η-Hf3N2 (R-3m) by r²SCAN+rVV10 => elongation of the equilibrium crystal habit 1.08, equilibrium morphology flatness 1, surface area fraction of the dominant form on the equilibrium crystal shape 85 %, mean specific surface energy of the Wulff polyhedron 2.192 J/m2, E_f of a 5 nm nanoparticle -1.414 eV atom⁻¹, sphericity of the equilibrium crystal shape 0.85
Bi2FeGaO6 (P1) by r²SCAN+U => elongation of the equilibrium crystal habit 1.07
Ti6BeTe2 (P-62m) by DFT-r2SCAN => elongation of the equilibrium crystal habit 1.3, equilibrium morphology flatness 1, surface area fraction of the dominant form on the equilibrium crystal shape 49.2 %, mean specific surface energy of the Wulff polyhedron 1.47 J/m2, E_f of a 5 nm nanoparticle -0.258 eV atom⁻¹, sphericity of the equilibrium crystal shape 0.94
K3Ho(PO4)2 (P2_1/m) by DFT-r2SCAN => elongation of the equilibrium crystal habit 1.15, equilibrium morphology flatness 1.45, surface area fraction of the dominant form on the equilibrium crystal shape 44 %, mean specific surface energy of the Wulff polyhedron 0.53 J/m2, E_f of a 5 nm nanoparticle -2.771 eV atom⁻¹, sphericity of the equilibrium crystal shape 0.852
Sc5Bi4Te (I4/m) by r²SCAN+rVV10 => elongation of the equilibrium crystal habit 1, equilibrium morphology flatness 1, mean specific surface energy of the Wulff polyhedron 0.623 J/m2, E_f of a 5 nm nanoparticle -0.809 eV atom⁻¹, sphericity of the equilibrium crystal shape 0.81
Hf8C4N3 (C2/m) by DFT-r2SCAN => elongation of the equilibrium crystal habit 1.02, equilibrium morphology flatness 1, mean specific surface energy of the Wulff polyhedron 1.876 J/m2, E_f of a 5 nm nanoparticle -1.190 eV atom⁻¹, sphericity of the equilibrium crystal shape 0.81
WB4 (P6_3/mmc) by r²SCAN+rVV10 => elongation of the equilibrium crystal habit 1.34, equilibrium morphology flatness 1, surface area fraction of the dominant form on the equilibrium crystal shape 44 %, mean specific surface energy of the Wulff polyhedron 3.562 J/m2, E_f of a 5 nm nanoparticle -0.012 eV atom⁻¹, sphericity of the equilibrium crystal shape 0.94
Ba2In (Pnma) by r²SCAN+rVV10 => elongation of the equilibrium crystal habit 1.1, equilibrium morphology flatness 1.047, surface area fraction of the dominant form on the equilibrium crystal shape 23 %, mean specific surface energy of the Wulff polyhedron 0.53 J/m2, E_f of a 5 nm nanoparticle -0.255 eV atom⁻¹, sphericity of the equilibrium crystal shape 0.96
TiZn4 (Imma) by r²SCAN+rVV10 => elongation of the equilibrium crystal habit 1.09, equilibrium morphology flatness 1.03, surface area fraction of the dominant form on the equilibrium crystal shape 21 %, mean specific surface energy of the Wulff polyhedron 1.623 J/m2, E_f of a 5 nm nanoparticle 0.017 eV atom⁻¹, sphericity of the equilibrium crystal shape 0.95
MnCo2Ga8 (Cmmm) by DFT-r2SCAN => elongation of the equilibrium crystal habit 1.13, equilibrium morphology flatness 1.01, surface area fraction of the dominant form on the equilibrium crystal shape 23 %, mean specific surface energy of the Wulff polyhedron 1.16 J/m2, E_f of a 5 nm nanoparticle 0.000 eV atom⁻¹, sphericity of the equilibrium crystal shape 0.95
Sc2AsTe (R-3m) by r²SCAN+rVV10 => elongation of the equilibrium crystal habit 1.01, equilibrium morphology flatness 1, surface area fraction of the dominant form on the equilibrium crystal shape 97 %, mean specific surface energy of the Wulff polyhedron 0.743 J/m2, E_f of a 5 nm nanoparticle -1.375 eV atom⁻¹, sphericity of the equilibrium crystal shape 0.81
LiNb4S8 (R3m) by DFT-r2SCAN => elongation of the equilibrium crystal habit 1, surface area fraction of the dominant form on the equilibrium crystal shape 89 %
WC-type HfS by DFT-r2SCAN => elongation of the equilibrium crystal habit 1, equilibrium morphology flatness 1.08, surface area fraction of the dominant form on the equilibrium crystal shape 34 %, mean specific surface energy of the Wulff polyhedron 1.77 J/m2, E_f of a 5 nm nanoparticle -1.453 eV atom⁻¹, sphericity of the equilibrium crystal shape 0.96
B1 ScSe by DFT-r2SCAN => elongation of the equilibrium crystal habit 1, equilibrium morphology flatness 1, surface area fraction of the dominant form on the equilibrium crystal shape 100 %, mean specific surface energy of the Wulff polyhedron 0.443 J/m2, E_f of a 5 nm nanoparticle -1.718 eV atom⁻¹